First-principles data

At the r2SCAN level, Pu$_3$As$_2$N$_2$ (space group C2/m) shows a net spin moment of 0.00 μB per atom.
According to r2SCAN+rVV10 shifted to the HSE06 gap, the barium praseodymium indium selenide Ba$_2$PrInSe$_5$ (space group Cmc2$_1$) has a zero-frequency electronic refractive index of 2.50, a high-frequency dielectric constant of 6.23, a n(589 nm) of 2.77, a birefringence in the long-wavelength limit of 0.073, a double refraction for 589 nm light of 0.167 and an absorption threshold for vertical transitions at α = 1 μm⁻¹ of 2.06 eV.
At the r2SCAN+rVV10 level, Ta$_2$S$_8$I (space group I422) shows a density of states at the Fermi level of 0.070 per eV per atom.
At the r2SCAN level, Mg2Hf3Pt3 (space group P63/mcm) shows a ΔH$_f$ of -0.95 eV atom⁻¹.
At the r2SCAN+U+rVV10 level, the cesium silver cobalt chloride Cs$_3$AgCo$_2$Cl$_8$ (space group P$\bar{3}$m1) shows a net spin moment of 0.00 μB per atom.
According to r2SCAN, MgMnCu$_4$ intermetallic (space group F$\bar{4}$3m) has a G-modulus of 49.8 GPa, a Young's modulus of elasticity of 131 GPa, a Poisson's coefficient ν of 0.31, a calculated density of 6.83 g cm⁻³, a hydrostatic bulk modulus of 115 GPa and an elastic anisotropy index Aᵁ of 0.36.
At the r2SCAN level, Zr$_6$GaAl intermetallic (space group P$\bar{6}$m2) (remark: metallic, and in good metals electrons carry most of the heat) shows an electronic thermal conductivity LσT at 300 K (Wiedemann–Franz) of 12 W m-1 K-1, a B/G of 2.22, a longitudinal wave speed c$_L$ of 5.06 km/s, a transverse sound velocity of 2.68 km/s, a mean sound velocity v$_m$ of 3.00 km/s, a T$_D$ of 324 K and a κ$_{min}$ of 0.77 W m-1 K-1.
According to r2SCAN, CaAu$_2$Zn intermetallic (space group R$\bar{3}$m) has a density of states at the Fermi level of 0.38 per eV per atom.